Simulation summary

CrIrSbO6 [P-42_1m] by DFT-r2SCAN -> calculated band gap 0.21 eV
LiSbO2 [Pc] by DFT-PBE -> calculated band gap 2.99 eV
Zn5(ClO4)(NO3)9 [P1] by DFT-HSE06 -> calculated band gap 4.48 eV
Y4Ge2BrCl3 [Pmm2] by HSEsol -> calculated band gap 0.00 eV
LiYSn [F-43m] by DFT-HSE06 -> calculated band gap 1.17 eV
LaNd3Fe4O12 [Pm] by r2SCAN+U (remark: 4f levels left out) -> calculated band gap 2.70 eV
chromium carbodiimide [C2/m] by r2SCAN+rVV10 -> calculated band gap 1.56 eV
BeW3N6 [Pm] by DFT-r2SCAN -> calculated band gap 1.66 eV
BaSrB2O5 [P-1] by DFT-HSE06 -> calculated band gap 5.77 eV
lithium zinc germanate [Pc] by an optimally tuned hybrid with spin-orbit coupling -> calculated band gap 6.48 eV
TlLuZr3S8 [R-3m] by DFT-HSE06 -> calculated band gap 1.53 eV
Na2Li3B5O10 [I-4] by DFT-HSE06 -> calculated band gap 9.12 eV